{"formula": "La3Y2Se6", "sg": "R-3m", "xc": "r2SCAN+rVV10", "monolayer thickness t (top to bottom atomic plane) [Å]": 17.21, "single-layer strain on separation from the parent crystal [%]": 0.0, "d_interlayer (bulk) [Å]": 20.36, "shortest distance between atoms in adjacent layers [Å]": 3.98}
{"formula": "monoclinic Mn₂VBr₆", "sg": "C2/m, #12", "xc": "DFT-HSE06", "calculated band gap of the monolayer [eV]": 3.58}
{"formula": "orthorhombic LiCa₇Ge₃H₃", "sg": "Pnma, #62", "case": "Caᵢ", "xc": "r2SCAN with HSE06 band edges", "remark": "further charges may be stable", "E(+2/+1) - E_VBM [eV]": 1.19, "E_CBM - E(+2/+1) [eV]": 0.05, "E(+1/0) - E_VBM [eV]": 1.23, "E_CBM - E(+1/0) [eV]": 0.01}
{"formula": "(011̄2)-oriented rhombohedral Ag₃MnSc₃S₈ surface", "sg": "R3̄m, #166", "case": "top layer S (out of AgMnScS₄), then S, from the bulk band edges", "xc": "DFT-r2SCAN", "CBM depth below vacuum [eV]": 5.43}